{"compound": "IrNaCs₂Cl₆", "space_group": "Fm3̄m", "system": "+1.6% uniaxial strain along [110], other dimensions held", "method": "r2SCAN", "ε(0)": 6.6}
{"compound": "Pd₅Rh", "space_group": "P4/mmm", "method": "r²SCAN+D3(BJ)-ATM", "average volume per atom [Å^3/atom]": 14.6}
{"compound": "AgNi2VS4", "space_group": "P-42m", "method": "PBEsol", "lowest zone-center optical phonon frequency (negative if imaginary) [cm^-1]": 64.92}
{"compound": "ZnCd₃S₃Se", "space_group": "R3m", "method": "PBEsol", "K_0 [GPa]": 62}
{"compound": "Ba3SSe2", "space_group": "Immm", "method": "PBEsol+D3(BJ)", "reciprocal of the direction-averaged inverse hole effective mass [m0]": 0.455, "G_Hill [GPa]": 26.09, "Young's modulus (Voigt–Reuss–Hill average) [GPa]": 66.15, "polycrystalline Poisson's ratio ν (Hill average)": 0.268, "polycrystalline longitudinal elastic wave velocity v_l [km s⁻¹]": 4.038}
{"compound": "W₄C₃", "space_group": "I4/mmm", "method": "PBEsol", "single-crystal elastic constant C33 [GPa]": 796.2, "single-crystal elastic constant C44 [GPa]": 162.2, "polycrystalline Poisson's ratio ν (Hill average)": 0.252, "polycrystalline longitudinal elastic wave velocity v_l [km s⁻¹]": 6.328, "shear sound speed (polycrystalline) [km s⁻¹]": 3.645, "Debye temperature Θ_D from the average sound velocity [K]": 539.2}
{"compound": "Mo₂Si", "space_group": "I4/mcm", "method": "PBEsol", "out-of-plane (c-axis) ρλ product [10⁻¹⁶ Ω m²]": 5.893}
{"compound": "YRhAu2", "space_group": "P4/mmm", "method": "HSE06", "lowest zone-center optical phonon frequency (negative if imaginary) [cm^-1]": 94.63}
{"compound": "ZrKCs₂OH₅", "space_group": "I4mm", "system": "-0.5% uniaxial strain along [100]", "method": "r2SCAN", "unit-cell edge length c [Å]": 9.570, "mass per unit volume [g/cm3]": 3.355, "mean nearest-neighbour (NN) spacing [Å]": 2.314, "shortest bond length from Cs to its first coordination sphere [Å]": 3.234, "maximum first-shell bond length around cesium [Å]": 3.470, "average transverse strain [%]": 0.127}
{"compound": "Mg₂BN₂Br", "space_group": "C2/c", "system": "at 2 GPa", "method": "CHGNet 0.3.0 (machine-learned potential)", "average volume per atom [Å^3/atom]": 15.3}
{"compound": "Li₃H₃I₂ClBr₃", "space_group": "Cm", "method": "PBEsol", "shear sound speed (polycrystalline) [km s⁻¹]": 1.246, "Debye temperature Θ_D from the average sound velocity [K]": 143.0}
{"compound": "CSe₂", "space_group": "Cmce", "method": "PET-OMAD-S+D3(BJ) (machine-learned potential)", "remark": "doubtful: it relaxed to a cell whose proportions differ from the given one's by over 8%", "lowest zone-center optical phonon frequency (negative if imaginary) [cm^-1]": 36.61}